Computed values

Q: What does PBEsol ΔSCF on r2SCAN+rVV10 geometries give for a C atom (bonded to 3 H and C; one of 6 alike) of intact adsorbed SiH2(NHtBu)2 on a-InGaZnO₄ (6.9 OH/nm²) (θ = 0.43 nm⁻²) (remark: not checked against measurements; one small patch, and a learned potential made the glass; the surface is metastable, as it has a lower form; a bond of the surface opens)?
A: The core-level C 1s binding-energy shift (relative to C bonded to 3 H and C in gaseous SiH2(NHtBu)2) is -0.48 eV.